First-principles data

gas-phase reaction VCp2 + HF → VCpF + CpH / transition-state theory on ωB97M(2)//PBE0-D3(BJ) (remark: not checked against measurements; the saddle lies below the separated products; the barrier from the reactants' complex may be much higher) / log10 of the rate per molecule in s⁻¹ under 100 Pa of the co-reactant (200 °C): -4.3 / log10 of the rate per molecule in s⁻¹ under 100 Pa of the co-reactant (300 °C): -2.8 / log10 of the rate per molecule in s⁻¹ under 100 Pa of the co-reactant (400 °C): -1.7
gas-phase reaction BF3 + H2O → BF2(OH) + HF / transition-state theory on ωB97M-V//PBE0-D3(BJ) (remark: not checked against measurements; the barrier from the reactants' complex may be much higher) / log10 of the rate per molecule in s⁻¹ under 100 Pa of the co-reactant (200 °C): -4.2 / log10 of the rate per molecule in s⁻¹ under 100 Pa of the co-reactant (300 °C): -2.9 / log10 of the rate per molecule in s⁻¹ under 100 Pa of the co-reactant (400 °C): -2.0